First-principles data

Ba2TiSnO6 (Amm2), +2% [001] uniaxial strain | PBE | CBM effective mass: 0.48 m₀
ruthenium diarsenide (Pnnm), in the unit cell of RuP2 | PBE (remark: doubtful: the gap is so narrow that the bands may be inverted) | CBM effective mass: 0.65 m₀
Mo4Se5S3 (Cm), +1% [010] uniaxial strain | rev-vdW-DF2 (remark: doubtful) | CBM effective mass: 0.66 m₀
GeBi3SbTe7 (P3m1), +1.2% biaxial strain in the (0001) plane | GLLB-SC | CBM effective mass: 0.15 m₀
huanzalaite (magnesium wolframate), (010) plane strained biaxially by -1% | PBEsol | CBM effective mass: 2.02 m₀
GaAl3S6 (R-3) | vdW-DF-cx | CBM effective mass: 0.24 m₀
3R-copper scandium oxide | PBE | CBM effective mass: 0.73 m₀
NaLiNb2S6 (R3) | PBE | CBM effective mass: 0.61 m₀
TaNb2SbO10 (P4mm) | PBEsol | CBM effective mass: 0.38 m₀
cubic zirconium(IV) oxide (Fm-3m) | LDA | CBM effective mass: 0.73 m₀
Ga5YN6 (Cm) | PBEsol | CBM effective mass: 0.17 m₀
sodium metaniobate (R3m) | PBEsol | CBM effective mass: 0.68 m₀
AgLi3H8N4 (I-4), +3% equibiaxial strain in (001), other strain components zero | AM05 | CBM effective mass: 0.50 m₀
BaSrHfSnO6 (Pmmm), -0.8% uniaxial strain along [010] | r2SCAN+SOC | CBM effective mass: 0.37 m₀
InAlP2 (R3m), -1.2% [11-20] uniaxial strain | LDA | CBM effective mass: 0.36 m₀
SnSi3O8 (C2) | LDA | CBM effective mass: 0.68 m₀
ScNbO4 (P-4m2), at 2 GPa | LDA (remark: doubtful) | CBM effective mass: 0.57 m₀
ScInN2 (C2/m) | RPBE | CBM effective mass: 0.46 m₀
BaSc2Si2O8 (P-3c1) | PBE | CBM effective mass: 0.55 m₀
HfTiO4 (Cm), +3% biaxial strain in the (010) plane | PBE (remark: doubtful) | CBM effective mass: 3.58 m₀
LiBiSCl2 (Cmcm) | PBEsol+D3(BJ) | CBM effective mass: 0.37 m₀
Pb2SrTi3O9 (Amm2) | PBEsol | CBM effective mass: 0.73 m₀
Ag3Cl2Br (I4/mmm) | GFN1-xTB (tight binding) | CBM effective mass: 0.70 m₀
GeSi7C8 (P3m1) | GFN1-xTB (tight binding) | CBM effective mass: 0.60 m₀